Task: estimate the DD-PBE0 on HSE06 geometries result for B on Si's site next to N on O's site in α-quartz SiO2 [P3221] (charge 0, spin 1, about C1 symmetry, nucleus: O with 1 B at 1.43 Å and 1 Si at 1.61 Å, 2.34 Å from the atom with the most spin) (remark: the ground state is unsure; HSE06, which gave the structure, may spread the hole too far).
Answer: isotropic ¹⁷O hyperfine constant A_iso -15.9 MHz, uniaxial hyperfine constant b of the oxygen-17 nucleus (A∥ = a + 2b) -7.09 MHz, ¹⁷O quadrupole coupling constant -6.17 MHz and site spin magnetisation (Voronoi-cell integration) 0.081 electrons